Calculations on tetragonal Mg₂AgInSe₄ (I4̄2m) with GGA-PBEsol yield a Hill shear modulus of 14.20 GPa, a Young's modulus (Voigt–Reuss–Hill average) of 38.92 GPa, an elastic stiffness c11 of 62.26 GPa and an elastic stiffness c12 of 46.03 GPa.
Calculations on a (11-20) film of Y₂CF₂ (thickness t ≈ 7 Å (ordered-cell indices)) with optB88-vdW yield an ionization potential (IP) of 3.3 eV.
With LDA, we obtain for Si on the P site (site 3 of 4) in monoclinic In₄P₂AsSb (Cm) (1 of 8 replaced) (remark: doubtful: it includes the strain energy of another functional's geometry) a substitution energy of 1.3 eV.
Calculations on Sb on the Te site (next to 5 Ge and 1 Sn) in monoclinic Sn₃Ge₃S₂Te₄ (Cm) (doped with 25% antimony) with WC yield a calculated E_gap (HOMO-LUMO) of 0.000 eV.
With N12, we obtain for a neutral vacancy on the Sn sublattice (next to 4 Ge) in orthorhombic Sn₃Ge₈Si (Pmm2) (pure-element reservoirs, 24-atom supercell) (remark: doubtful: it includes the strain energy of another functional's geometry) a formation energy of 2.4 eV.
Calculations on tetragonal HfCoGe₂ (P4/nmm) with GGA-PBEsol yield a wavenumber of the lowest-lying optical phonon at the Brillouin zone centre (negative if imaginary) of 97.14 cm^-1.
With BLYP, we obtain for orthorhombic SrLa₅In₆(100) (Immm) (8.3 Å thick film) (remark: doubtful: it includes the strain energy of another functional's geometry) a surface formation energy of 0.6 J m-2.
With r²SCAN+D3(BJ), we obtain for P on the Se site (site 2 of 6) in monoclinic In₃AlSe₆ (Cm) (1 of 18 replaced) an a of 6.904 Å, a cell length b of 3.937 Å, a c-axis length of 19.14 Å, an average distance from the dopant site to its 3 nearest neighbors of 2.552 Å and a per-atom volume change ΔV/V_0 of -0.059 %.
With GW (G0W0 from r²SCAN), we obtain for monoclinic Cd₆S₂SeTe₃ (Cm) a calculated energy gap of 1.3 eV.
With SevenNet-l3i5 (machine-learned potential), we obtain for Au on the Co site in L21 TaCo₂Al (1 of 16 replaced) a substitution energy of 0.9 eV.
Calculations on triclinic Ge₂SnSiO₈ (P1̄) with r²SCAN yield an electron effective mass m* of 0.28 m_0.
Calculations on a neutral interstitial Li atom in half-Heusler NbIrGe (pure-element reservoirs, 24-atom supercell) with GGA-PBEsol yield a formation energy of 0.1 eV.